{"compound": "monoclinic ZrSn2SSe5", "space_group": "Cm", "system": "ultrathin sheet, 2-layer slab", "method": "mBEEF", "remark": "doubtful", "electron affinity [eV]": 5.69}
{"compound": "rhombohedral Pd6Ga8Al", "space_group": "R-3", "method": "r²SCAN", "lattice constant a [Å]": 7.348, "lattice constant c [Å]": 15.51}
{"compound": "IrPtGe4", "system": "thin film exposing the (110) face, ~8 Å thick, outermost Ir replaced by Pd", "method": "optB88-vdW", "density of states within about 0.2 eV of the Fermi level [states/eV per atom]": 0.402}
{"compound": "Ti3Fe5RuSi2Ge", "space_group": "Cm", "method": "r²SCAN", "remark": "doubtful", "mean electron mass [electron masses]": 2.24}